DFT results

- tetragonal Ag2ScSi2 in I4/mmm: GGA-PBEsol N(E) within ~0.2 eV of EF 0.267 states/eV per atom, isotropic shear modulus μ (Hill approximation) 42.56 GPa, Hill Young's modulus EH 113.8 GPa, C11 147.8 GPa, C12 97.31 GPa, C13 92.08 GPa